- amorphous In-Ga oxide (In:Ga = 3:1), Ga atom (bonded to 5 O; 2.86 Å from the defect) at interstitial H (charge +1; as a hydroxyl; nearest metals In at 2.8 Å, Ga at 2.9 Å, In at 2.9 Å, In at 3.1 Å and In at 3.1 Å): LAK on r2SCAN geometries (remark: such values missed their lab check; a learned potential made the glass; includes a lasting rearrangement of the glass) gallium-71 quadrupolar coupling C_Q 7.5 MHz
- appearance of H⁺ from gaseous SnH2Br2 under electron impact (co-products: SnHBr2 + 2 e⁻): B2GP-PLYP-D3(BJ)//ωB97X-D3(BJ) (remark: not checked against measurements) thermochemical reaction threshold ΔE(0 K) 16.46 eV
- the gas-phase dissociative ionization e⁻ + AlH2(SH) → AlH(SH) + H⁺ + 2 e⁻: ωB97M-V//ωB97X-D3(BJ) (remark: not checked against measurements) thermochemical reaction threshold ΔE(0 K) 17.07 eV
- an isolated pair of neutral Y atoms, lowest electronic state found, head-on collision, by centre-of-mass energy: scalar-relativistic PBE0 (remark: not checked against measurements) closest-approach distance at 1 eV 2.086 angstrom, closest-approach distance at 3 eV 1.946 angstrom, closest-approach distance at 10 eV 1.726 angstrom, closest-approach distance at 30 eV 1.469 angstrom, closest-approach distance at 100 eV 1.175 angstrom, closest-approach distance at 300 eV 0.909 angstrom
- molybdenum disilicide (I4/mmm, No. 139), C11b phase, strained along the (001) normal, no lateral cell relaxation: r²SCAN lowest phonon frequency at 9% tensile strain (small-supercell wavevectors, translational modes excluded, negative if imaginary) 2.43 THz
- pristine am-InGaZnO4 surface, O atom (in ClMoO2; bonded to Mo) of reacted MoO2Cl2 (split into ClMoO2 (on Ga and O) and Cl (on Zn)), θ = 0.86 nm⁻²: r2SCAN on r2SCAN+rVV10 geometries (remark: one small patch, and a learned potential made the glass; other products may be lower; less sure, as electrons probably drifted into a level that the hole pulls down) final-state Bader charge of O, including the core-hole charge -0.46 e, adsorbate's uptake of Bader electrons in response to core ionisation (overstates the charge transfer) 0.40
- (101) face of alpha-cristobalite SiO2 carrying 4.9 hydroxyls per square nanometre as single silanols, C atom (in C9H24N3Zr; bonded to 3 H and N; 3.3 Å above the adsorbate-free surface's top heavy atom) of the adsorbed product of the step O-H* + Zr(NEtMe)4 → O-Zr(NEtMe)3* + HNEtMe, θ = 0.61 nm⁻²: PBEsol ΔSCF on r2SCAN+rVV10 geometries (remark: its lab check passed, but had no case like this; the product may have lower forms) carbon 1s ionisation energy referred to the adsorbate-free surface's vacuum level after calibration against a single measured line 291.03 eV
- amorphous 1:3:2 indium-gallium-zinc oxide, O atom (bonded to 2 In and 1 Ga; 3.03 Å from the defect) at an O vacancy (charge 0; the missing O was bonded to 2 In, 1 Ga and 1 Zn; nearest metals In at 1.4 Å, Ga at 1.6 Å, In at 2.5 Å, Zn at 2.6 Å and Ga at 3.7 Å): HSE06 on r2SCAN geometries (remark: such values missed their lab check; a learned potential made the glass) electric quadrupole coupling constant C_Q of the O-17 nucleus 4.46 MHz
- clean (110) surface of molybdenum, reaction Hf(NMe2)4 → C8H23HfN4* + H* (by C-H scission; Hf(NMe2)4 = tetrakis(dimethylamido)hafnium) at a full inhibitor layer of 3-hexyne (bound by hexyne → C6H9* + ½ H2; 3.3 per nm²), lateral cell area 1.54 nm², under 10 Pa of gas: transition-state theory on r2SCAN+rVV10 (remark: not checked against measurements; with estimated vibrations) Arrhenius activation energy Ea with the adsorbed state as initial state, T = 250 °C 2.06 eV, log10 of the attempt frequency for reaction from the adsorbed state in s⁻¹ at 250 °C 9.1, log10 of the rate constant from the adsorbed state in s⁻¹ at 250 °C -10.7, log10 of the reaction probability at 250 °C -23.5
- Si_Al in γ-TiAl(110) (Al termination, depth 5.5 Å), Miller indices refer to the four-atom cell: RPBE on rescaled rev-vdW-DF2 geometries (remark: the same calculation in rev-vdW-DF2 missed its lab check on pure metals) E_sub (Si replacing Al, solid Si and Al as references) -0.29 eV
- adsorbate-free Si(001)-2×1 with one C atom on the nearest crystallographically similar top site not bonded to the site, reaction SiH2Cl2(g) → SiHCl2* + H* (dissociative adsorption) at the two atoms of one dimer (bare Si and bare Si), in-plane supercell area 2.36 nm²: transition-state theory on RPBE//r2SCAN+rVV10 (remark: r2SCAN+rVV10 missed its lab check on barriers) common logarithm of the barrier-crossing frequency per free site, in s⁻¹, from the gas at 1 Torr and 400 °C -1.5, common logarithm of the barrier-crossing frequency per free site, in s⁻¹, from the gas at 1 Torr and 600 °C -0.8, common logarithm of the barrier-crossing frequency per free site, in s⁻¹, from the gas at 1 Torr and 800 °C -0.4, common logarithm of the barrier-crossing frequency per free site, in s⁻¹, from the gas at 1 Torr and 1000 °C 0.0
- gas-phase reaction WCl(NH2)5 → WCl(NH2)4 + NH2: ωB97M(2)//PBE0-D3(BJ) (remark: not checked against measurements) bond dissociation enthalpy at 298 K 207.9 kJ/mol
- the reaction CHNH2* → NH2* + CH* on Si/Ti-terminated C54-TiSi2(131) (axes a < b < c): RPBE//rev-vdW-DF2 forward barrier Ea,fwd, referenced to the adsorbed reactant 0.72 eV
- YPd2Si2 (I4/mmm), (111) top surface, current along [1-10], single crystal with fully diffuse surfaces: r2SCAN + a Boltzmann size-effect model (remark: not checked against measurements; its bulk resistivity comes from a calculation that missed its lab check) resistivity of a 5 nm wide square wire at 295 K 47.9 uOhm cm, resistivity of a 10 nm wide square wire at 295 K 34.9 uOhm cm, resistivity of a 20 nm wide square wire at 295 K 27.8 uOhm cm
- gaseous AlH2(OEt), name: ethoxodihydridoaluminium: binary-encounter-Bethe (BEB) theory on Hartree-Fock orbitals with an ωB97M-V threshold (remark: not checked against measurements) total cross section for ionization by electron impact at 12 eV 0.240 Å², total cross section for ionization by electron impact at 15 eV 1.21 Å², total cross section for ionization by electron impact at 20 eV 3.57 Å², total cross section for ionization by electron impact at 30 eV 7.01 Å², total cross section for ionization by electron impact at 50 eV 9.80 Å², total cross section for ionization by electron impact at 70 eV 10.4 Å²
- TS3 structure on the aqueous-phase pathway for Si–O scission of Si(OSiH3)F2-OSiH3 (a molecular model of SiO2) by the HF2⁻ anion, 3 further explicit waters, etchant at 1 mol/L, associative path; at this point: Si-O breaks: B3LYP-D4/C-PCM Si–O_LG distance (LG: leaving group) 2.855 angstrom, imag. freq. (abs. value) 69 1/cm